{"formula": "MgSi2B6", "sg": "R3m", "xc": "DFT-r2SCAN", "modulus of rigidity (G) [GPa]": 51, "elastic modulus [GPa]": 133}
{"formula": "Cu4TiSe4", "sg": "No. 215", "case": "temperature: 300", "xc": "DFT-PBEsol", "κ_L along the c axis at 300 K from the phonon BTE with PBEsol [W m⁻¹ K⁻¹]": 4.00}
{"formula": "Ga3AsP3H3", "sg": "No. 36", "xc": "HSEsol", "volume per atom [Å³/atom]": 17}
{"formula": "RbGaSnTe4", "sg": "No. 125", "xc": "r²SCAN+rVV10", "modulus of rigidity (G) [GPa]": 8, "elastic modulus [GPa]": 20}
{"formula": "TaVIr2Si2", "sg": "P-4m2", "xc": "DFT-r2SCAN", "modulus of rigidity (G) [GPa]": 91, "elastic modulus [GPa]": 240}
{"formula": "Tl3InSb2Te2Se4", "sg": "No. 164", "xc": "DFT-r2SCAN", "static dielectric constant ε_0": 107}
{"formula": "Nb5As4Se", "sg": "No. 187", "xc": "DFT-PBEsol", "volume per atom [Å³/atom]": 17}
{"formula": "Sr3LaO4", "sg": "No. 123", "xc": "DFT-r2SCAN", "net magnetization [μB/atom]": 0.0}
{"formula": "Ga3AlSe4", "sg": "No. 156", "xc": "DFT-HSE06", "computed minimum direct band gap [eV]": 2.20}
{"formula": "Sn4Sb", "sg": "No. 12", "xc": "r²SCAN, from the Fermi surface", "⟨ħω_p⟩ [eV]": 8.16}
{"formula": "orthorhombic NaTaO3", "sg": "Pnma", "xc": "DFT-r2SCAN", "net magnetization [μB/atom]": 0.0}
{"formula": "CdZnW2N4", "sg": "No. 164", "xc": "r²SCAN+rVV10", "volumetric mass density [g cm⁻³]": 11.93, "cohesive energy E_c [eV/atom]": 5.24, "electronic DOS g(E_F) [per eV per atom]": 0.057}
{"formula": "AlSiCN", "sg": "No. 160", "xc": "DFT-HSE06", "ΔE_f [eV/atom]": -0.8}
{"formula": "In3Te", "sg": "Im-3m", "xc": "r²SCAN+rVV10", "volumetric mass density [g cm⁻³]": 6.75, "cohesive energy E_c [eV/atom]": 2.70, "electronic DOS g(E_F) [per eV per atom]": 0.621}
{"formula": "YWC2", "sg": "No. 62", "case": "(001) facet", "xc": "DFT-r2SCAN", "surface energy [J/m²]": 1.8}
{"formula": "Sr4TiNb3O12", "sg": "No. 123", "xc": "DFT-r2SCAN", "volumetric mass density [g cm⁻³]": 5.60, "E_hull (compound itself excluded from the hull) [meV/atom]": 4, "cohesive energy E_c [eV/atom]": 6.45, "electronic DOS g(E_F) [per eV per atom]": 0.23}
{"formula": "Sn3GeTe4", "sg": "No. 160", "case": "temperature: 300", "xc": "DFT-PBEsol", "largest eigenvalue of the κ_l tensor at 300 K (Peierls–Boltzmann equation, DFT-PBEsol) [W m⁻¹ K⁻¹]": 1.82, "orientation-averaged κ_ph at 300 K with all elements monoisotopic, from PBEsol Boltzmann transport [W m⁻¹ K⁻¹]": 1.82, "proportion of heat-carrying phonon scattering caused by 4-phonon interactions at 300 K (Peierls-Boltzmann equation, DFT-PBEsol) [%]": 20.2, "thermal-conductivity-weighted median phonon mean free path Λ_50 at 300 K (Boltzmann transport, PBEsol) [nm]": 5.2, "PBEsol lattice thermal conductivity κ_a at T = 300 K from the Peierls–Boltzmann equation [W m⁻¹ K⁻¹]": 1.82, "b-axis lattice thermal conductivity κ_lat at 300 K (PBEsol, phonon BTE) [W m⁻¹ K⁻¹]": 1.82}
{"formula": "In2ZrS5", "sg": "No. 164", "xc": "r²SCAN+rVV10", "ΔE_f [eV/atom]": -1.1}
{"formula": "antiferroelectric orthorhombic PbHfO3", "case": "(011) facet", "xc": "DFT-r2SCAN", "surface energy [J/m²]": 1.1}
{"formula": "Mo5Ru", "sg": "P-3m1", "case": "(21-32) surface", "xc": "r²SCAN+rVV10", "surface energy [J/m²]": 3.2}
{"formula": "Zn2Ga2O5", "sg": "Imm2", "case": "temperature: 300", "xc": "DFT-r2SCAN", "κ_L along the highest-κ direction at 300 K (r2SCAN, BTE) [W m⁻¹ K⁻¹]": 30.44, "r2SCAN-BTE orientationally averaged lattice thermal conductivity at 300 K in the isotopically pure limit [W m⁻¹ K⁻¹]": 17.27, "four-phonon contribution to the total scattering rate of heat-carrying phonons at 300 K (BTE, r2SCAN) [%]": 11.5, "r2SCAN BTE mean free path Λ_50 at 50% thermal conductivity accumulation at 300 K [nm]": 66.2, "lattice contribution to the thermal conductivity along a at 300 K (Boltzmann transport, r2SCAN functional) [W m⁻¹ K⁻¹]": 30.44, "phonon thermal conductivity along b at 300 K from r²SCAN Boltzmann transport calculations [W m⁻¹ K⁻¹]": 8.21}
{"formula": "Au4Al3", "sg": "No. 229", "xc": "DFT-r2SCAN", "modulus of rigidity (G) [GPa]": 34, "elastic modulus [GPa]": 94}
{"formula": "half-Heusler HfIrSb", "sg": "No. 216", "case": "temperature: 900, bands: hse06, carriers: holes, doping: 19", "xc": "perturbation theory (r²SCAN)", "ε_∞ (AMSET input)": 14.3}
{"formula": "AlB2", "sg": "P6/mmm", "xc": "r²SCAN, at 300 K with vibrations", "equilibrium volume at 300 K (r2SCAN + phonons) [Å³/atom]": 8.61}